Simulation summary

Compound  Space group  System  Method  Remark  Formation energy [eV]
tetragonal ZnRh3La2Ge4  P-4m2, #115  V_Ge (q = 0) (site 3 of 3), 30-atom supercell, referenced to the pure elements  HSE06  doubtful: it includes the strain energy of another functional's geometry  1.90
MoSSe  Pmma  neutral Se vacancy, 24-atom cell, from the pure elements  PET-MAD-S 1.6+D3(BJ) (machine-learned potential)  -  2.89